First-principles data

formula	symmetry	case	method	remark	E_surf [J m-2]
monoclinic K₂CaSn₂S₄	C2/m, no. 12	(010) facet, slab thickness = 8.1 Å	PBEsol	-	0.41
rhombohedral ruthenium	R-3m, no. 166	(0001) facet, slab thickness = 10.7 Å	EAM (force field)	-	2.90
orthorhombic BeZnSe₂	Pmc2₁, no. 26	(010) facet, slab thickness = 6.6 Å	PBEsol	-	0.44
tetragonal Sc₂PdAg	P4/mmm, no. 123	(110) facet, slab thickness = 11.7 Å	r2SCAN	-	1.22
tetragonal Al₂GeTe	I-42d, no. 122	(110) facet, slab thickness = 14.8 Å	PBEsol+D3	doubtful: it includes the strain energy of another functional's geometry	0.79
orthorhombic HfRhAs	Pnma, no. 62	(001) facet, slab thickness = 11.3 Å	PBEsol	-	2.30
monoclinic germania	C2/m, no. 12	(001) facet, slab thickness = 6.0 Å	AM05	doubtful: it includes the strain energy of another functional's geometry	0.50
tetragonal AgCuIn₂Te₄	I-42m, no. 121	(100) facet, slab thickness = 6.3 Å	PET-OMat-S (machine-learned potential)	-	0.53
orthorhombic ReFeP	Pnma, no. 62	(010) facet, slab thickness = 5.6 Å	LDA	doubtful: it includes the strain energy of another functional's geometry	3.53
Ta3In	P4/mmm	(110) surface, 4.8 Å film	HSE06	doubtful: it includes the strain energy of another functional's geometry	2.00
tetragonal YIr₄Ga₆	I-42m, no. 121	(001) facet, slab thickness = 13.8 Å	LDA	doubtful: it includes the strain energy of another functional's geometry	1.97
monoclinic Fe₅O₈	C2/m, no. 12	(110) facet, slab thickness = 9.5 Å	PBEsol	-	1.13
tetragonal Ti₂RuNiSb₂	I-42d, no. 122	(110) facet, slab thickness = 8.5 Å	r2SCAN+rVV10	-	1.94
trigonal SrAu₂AgAl₂	P-3m1, no. 164	(11-20) facet, slab thickness = 8.8 Å	PBEsol	-	1.04
cubic Mn₃Co	Fm-3m, no. 225	(110) facet, slab thickness = 6.0 Å	r2SCAN	-	1.79
Sc3Pd2	P4/mbm	(100) surface, 3.6 Å film	PET-MAD-S 1.6 (machine-learned potential)	-	1.51
trigonal WMoCrC₃	P3m1, no. 156	(11-20) facet, slab thickness = 8.5 Å	HSE06	doubtful: it includes the strain energy of another functional's geometry	3.73
rhombohedral Ba₂IrNiZn₆	R-3m, no. 166	(11-20) facet, slab thickness = 13.2 Å	optB88-vdW	doubtful: it includes the strain energy of another functional's geometry	1.30
hexagonal La₆ZnBi₂	P-62m, no. 189	(10-10) facet, slab thickness = 7.5 Å	r2SCAN+D3(BJ)	-	0.99
monoclinic Y₃Zn₂Si₄	C2/m, no. 12	(001) facet, slab thickness = 15.7 Å	PBEsol	-	1.29
orthorhombic ZrRhAs	Pnma, no. 62	(010) facet, slab thickness = 5.9 Å	WC	doubtful: it includes the strain energy of another functional's geometry	2.20
triclinic Cs₃Te₂Se₂	P-1, no. 2	(110) facet, slab thickness = 4.4 Å	r2SCAN	doubtful: it includes the strain energy of another functional's geometry	0.13
orthorhombic Ca₆Pt₅Au	Immm, no. 71	(001) facet, slab thickness = 22.0 Å	HSE06	doubtful: it includes the strain energy of another functional's geometry	0.78
ScIr2Ga4	R-3m	(0001) surface, 20.7 Å film	LDA	doubtful: it includes the strain energy of another functional's geometry	1.60
CrP	I41md	(100) surface, 7.5 Å film	PET-OMat-S (machine-learned potential)	-	2.28
orthorhombic Zr₅In₃	Fmmm, no. 69	(110) facet, slab thickness = 5.1 Å	HSE12	doubtful: it includes the strain energy of another functional's geometry	1.46
hexagonal YCuP	P-6m2, no. 187	(11-20) facet, slab thickness = 9.7 Å	LDA	doubtful: it includes the strain energy of another functional's geometry	1.79
cubic W₄AlSe₈	F-43m, no. 216	(001) facet, slab thickness = 15.2 Å	PBEsol	-	0.44
Co3PtNi2	C2/m	(110) surface, 9.7 Å film	EAM (force field)	-	2.45
tetragonal Ta₂Nb₂Mn	I4/mmm, no. 139	(101) facet, slab thickness = 12.4 Å	r2SCAN	-	2.86
monoclinic RhPt₂Bi₄	C2/m, no. 12	(001) facet, slab thickness = 18.2 Å	MS1	doubtful: it includes the strain energy of another functional's geometry	1.09
tetragonal Ca₂Pd₃	P4/mbm, no. 127	(100) facet, slab thickness = 7.0 Å	PBEsol	-	1.10